DFT results

Q: What does transition-state theory on RPBE//r²SCAN+rVV10 give for the etch step (*O)3Si(OH) + HI(g) → (*O)3SiI + H2O(g) (HI replacing OH) on OH-covered amorphous SiO₂ (4.1 nm⁻²) (at a site where one Si atom starts bonded to O at 1.59, O at 1.61, O at 1.64, O at 1.65 Å, 1.45 nm² cell) (remark: r2SCAN+rVV10 missed its lab check on barriers; a lower path may exist; one patch of a glass that a learned potential made; one site of one small amorphous model; the surface is metastable, as it has a lower form)?
A: The log10 r (r in s⁻¹ per free site) from the gas phase at 1 Torr, 25 °C is -26.4, the log10 r (r in s⁻¹ per free site) from the gas phase at 1 Torr, 250 °C is -13.9 and the log10 r (r in s⁻¹ per free site) from the gas phase at 1 Torr, 600 °C is -7.2.

Q: What does transition-state theory on HSE06-D3(BJ)//r²SCAN+rVV10 with a ωB97M-V cluster correction give for the reaction AsH3(g) → AsH2* + H* (dissociative adsorption) at the two atoms of the upper terrace's last dimer (bare Si and bare Si) on otherwise H-passivated Si(001)-2×1 surface with rebonded SB steps (4.73 nm² cell) (remark: r2SCAN+rVV10 missed its lab check on barriers)?
A: The log10 r (r in s⁻¹ per free site), from the gas phase at 1 Torr and 400 °C is 2.5, the log10 r (r in s⁻¹ per free site), from the gas phase at 1 Torr and 600 °C is 2.5, the log10 r (r in s⁻¹ per free site), from the gas phase at 1 Torr and 800 °C is 2.6, the log10 r (r in s⁻¹ per free site), from the gas phase at 1 Torr and 1000 °C is 2.7, the log10[k(400 °C)/s⁻¹], starting from the adsorbed state is 8.1 and the log10[k(600 °C)/s⁻¹], starting from the adsorbed state is 9.2.

Q: What does transition-state theory on ωB97M-V//r²SCAN+rVV10 with a CCSD(T) cluster correction give for the reaction SiCl2(g) + Cl* → SiCl3* (insertion in a surface bond) at a surface Si atom on Cl-covered Si₀.₅Ge₀.₅(001)-2×1, coherently strained to Si (−2.0% in-plane strain) (2.36 nm² cell) (remark: not checked against measurements; one random arrangement of the alloy)?
A: The log10 r (r in s⁻¹ per free site), from the gas phase at 1 Torr and 400 °C is -1.3, the log10 r (r in s⁻¹ per free site), from the gas phase at 1 Torr and 600 °C is -0.7, the log10 r (r in s⁻¹ per free site), from the gas phase at 1 Torr and 800 °C is -0.3, the log10 r (r in s⁻¹ per free site), from the gas phase at 1 Torr and 1000 °C is 0.1, the log10[k(400 °C)/s⁻¹], starting from the adsorbed state is 7.4 and the log10[k(600 °C)/s⁻¹], starting from the adsorbed state is 8.4.

Task: estimate the transition-state theory on HSE06-D3(BJ)//r²SCAN+rVV10 result for the reaction H2(g) + Cl* → H* + HCl(g) (exchange with a surface group; the two bonds swap partners) at a surface Ge atom on Cl-covered Ge(111) (1.25 nm² cell) (remark: not checked against measurements).
Answer: log10 r (r in s⁻¹ per free site), from the gas phase at 1 Torr and 300 °C -14.0, log10 r (r in s⁻¹ per free site), from the gas phase at 1 Torr and 400 °C -11.3 and log10 r (r in s⁻¹ per free site), from the gas phase at 1 Torr and 500 °C -9.3

Task: estimate the transition-state theory on rev-vdW-DF2//r²SCAN+rVV10 result for the etch step (*N)3Si(NH2) + HF(g) → (*N)2SiF(NH2) + *NH (HF breaking the Si-N back bond) on amorphous Si3N4 with 4.3 NH2 and 4.3 NH per nm² (at the Si that starts bonded to N at 1.73, N at 1.73, N at 1.79 and N at 1.79 Å, whose 1.79 Å bond breaks, 1.16 nm² cell) (remark: r2SCAN+rVV10 missed its lab check on barriers; its edge-sharing tetrahedra may be unusually reactive; one patch of a glass that a learned potential made; one site of one small amorphous model; the surface is metastable, as it has a lower form).
Answer: log₁₀ of the barrier-crossing rate (s⁻¹ per free site) from the gas phase at 250 °C and 1 Torr 2.5, log₁₀ of the barrier-crossing rate (s⁻¹ per free site) from the gas phase at 600 °C and 1 Torr 2.3, log base 10 of the per-second reaction rate constant of the adsorbed species at 25 °C 1.0, log base 10 of the per-second reaction rate constant of the adsorbed species at 250 °C 5.5 and log base 10 of the per-second reaction rate constant of the adsorbed species at 600 °C 7.8

Task: estimate the transition-state theory on rev-vdW-DF2//r²SCAN+rVV10 result for the reaction PH3(g) → PH2* + H* (dissociative adsorption) at the two atoms of one dimer (bare Si and bare Si) on clean Si(001)-(2×1) with one As atom in the nearest equivalent top-layer site not bonded to the reaction site (2.36 nm² cell) (remark: r2SCAN+rVV10 missed its lab check on barriers).
Answer: log10 r (r in s⁻¹ per free site), from the gas phase at 1 Torr and 600 °C 4.5, log10 r (r in s⁻¹ per free site), from the gas phase at 1 Torr and 800 °C 4.1 and log10 r (r in s⁻¹ per free site), from the gas phase at 1 Torr and 1000 °C 4.0

Q: What does transition-state theory on r²SCAN+rVV10 give for the reaction Si2H6(g) → Si2H5* + H* (dissociative adsorption) at the two atoms of one dimer (bare Si and bare Si) on clean Si(001)-(2×1) with one C atom in the nearest equivalent top-layer site not bonded to the reaction site (2.36 nm² cell) (remark: this method missed its lab check on barriers)?
A: The log10 r (r in s⁻¹ per free site), from the gas phase at 1 Torr and 400 °C is 4.6, the log10 r (r in s⁻¹ per free site), from the gas phase at 1 Torr and 600 °C is 4.0, the log10 r (r in s⁻¹ per free site), from the gas phase at 1 Torr and 800 °C is 3.6, the log10 r (r in s⁻¹ per free site), from the gas phase at 1 Torr and 1000 °C is 3.4, the log10[k(400 °C)/s⁻¹], starting from the adsorbed state is 11.2 and the log10[k(600 °C)/s⁻¹], starting from the adsorbed state is 11.4.